## an intermediate of the gas-phase ligand exchange GaF3 + SnCl4 → GaClF2 + SnCl3F, singlet, with both the old and the new bonds
ωB97X-D3(BJ) results
Sn-F distance (bond that the reaction forms): 2.21 Å
Sn-F Mayer bond order (bond that the reaction forms): 0.33